Computed values

When interstitial O in loosely packed, low-density amorphous InGaZnO4 (5.53 g/cm³) (at a site where it rests at charge 0 as a peroxide ion, with O bonded to Zn at 2.05 Å, Zn at 2.05 Å, Zn at 2.35 Å, and O bonded to Zn at 2.14 Å, In at 2.20 Å, In at 2.26 Å) is calculated with HSE (remark: a learned potential made the glass; not checked against measurements, and a related check on crystals missed; a single hole may be bound too weakly; one site in one model), the effective U of the defect is -0.41 eV.
When a vacant Si site near the boundary between HfO2 and a Si(001) substrate (0.3 Å into the Si from interface 1, the upper (001) face of Si against HfO2, at a site bonded to 2 O + 2 Si) is calculated with r²SCAN (remark: one site in one model; includes a wider rearrangement of the stack; not converged with the cell's size; the same calculation in HSE06 missed its lab check), the effective correlation energy U for defect charge q = -1 is -0.50 eV and the effective correlation energy U for defect charge q = -2 is 0.62 eV.
We ran HSE06 (relaxed in HSE06) on an interstitial O2 molecule in amorphous In-Ga-Zn oxide (In:Ga:Zn = 3:1:2) (at a site beside a void where it rests at charge 0 as a triplet O2 molecule, with O bonded to Zn at 2.45 Å, and O bonded to no metal) (remark: a learned potential made the glass; not checked against measurements, and a related check on crystals missed; one site in one model; includes a lasting rearrangement of the glass) and found that its effective U of the defect is -0.04 eV.
We ran HISS on H_i near the SiO2/Si0.75Ge0.25(110) interface, Si0.75Ge0.25 strained to Si (in Si0.75Ge0.25, 0.1 Å from interface 2, bonds to 2 Si in charge state +1, to 1 Si in charge state -1) (remark: one site in one model; its depth differs with its charge; the same calculation in HSE06 missed its lab check) and found that its effective correlation energy U for defect charge q = 0 is -0.40 eV.
When interstitial O in non-crystalline Ga-Zn oxide of metal ratio Ga:Zn = 1:1 (at a site where it rests at charge 0 as a peroxide ion, with O bonded to Ga at 1.94 Å, Zn at 2.05 Å, Zn at 2.06 Å, and O bonded to Zn at 1.95 Å, Zn at 2.33 Å, Zn at 2.41 Å) is calculated with HSE06 (relaxed in HSE06) (remark: a learned potential made the glass; not checked against measurements, and a related check on crystals missed; one site in one model), the effective U of the defect is -0.47 eV.
We ran HISS on missing O atom near the interface of amorphous HfO2 with amorphous InGa3Zn2O8 (mixed Ga/In/Zn coordination (1/1/1), 2.6 Å inside a-InGa3Zn2O8 from interface 2) (remark: one site in one model; not converged with the cell's size; a lower structure may be missing; the same calculation in HSE06 missed its lab check) and found that its effective correlation energy U for defect charge q = +1 is -1.44 eV.
When interstitial H near the interface of SiO2 on 4H-SiC(1-100) (0.9 Å into the amorphous SiO2 from interface 1, bonded to 1 O at charge +1, bonded to 1 O at charge -1) is calculated with HISS (remark: one site in one model; the H stays a proton, with its electrons on the stack's own atoms; the same calculation in HSE06 missed its lab check), the effective correlation energy U for defect charge q = 0 is 0.14 eV.
We ran HSE06 (relaxed in HSE06) on interstitial O in amorphous In-Ga oxide (In:Ga = 1:5) (at a site where it rests at charge 0 as a peroxide ion, with O bonded to Ga at 1.91 Å, Ga at 2.04 Å, and O bonded to Ga at 2.08 Å, Ga at 2.21 Å) (remark: a learned potential made the glass; not checked against measurements, and a related check on crystals missed; one site in one model; includes a lasting rearrangement of the glass) and found that its effective U of the defect is -0.70 eV.
We ran HISS on a-In-Ga-Zn-O (In:Ga:Zn = 1:1:2) containing an O_i defect (at a site where it rests at charge 0 as a peroxide ion, with O bonded to Zn at 1.98 Å, In at 2.30 Å, In at 2.33 Å, and O bonded to Zn at 2.05 Å, Zn at 2.30 Å) (remark: a learned potential made the glass; not checked against measurements, and a related check on crystals missed; a single hole may be bound too weakly; one site in one model) and found that its effective U of the defect is -1.03 eV.
When an N vacancy near the interface of SiO2 on Si3N4 (3.6 Å into the amorphous Si3N4 from interface 2, at a site bonded to 3 Si) is calculated with HSE (remark: one site in one model; not converged with the cell's size; this method missed its lab check), the effective correlation energy U for defect charge q = 0 is 1.30 eV.
When interstitial O in amorphous In-Ga oxide (In:Ga = 1:2) (at a site where it rests at charge 0 as a peroxide ion, with O bonded to Ga at 1.97 Å, Ga at 1.99 Å, and O bonded to Ga at 2.13 Å, In at 2.23 Å) is calculated with HISS (remark: a learned potential made the glass; not checked against measurements, and a related check on crystals missed; a single hole may be bound too weakly; one site in one model), the effective U of the defect is -1.27 eV.
We ran r2SCAN+rVV10 on a Se vacancy near the interface of h-BN on monolayer WSe2 (1.6 Å from interface 2 on the monolayer WSe2 side, 3-fold W-coordinated site) (remark: one site in one model; includes a wider rearrangement of the stack; not converged with the cell's size; the same calculation in HSE06 missed its lab check) and found that its effective correlation energy U for defect charge q = -1 is 0.68 eV.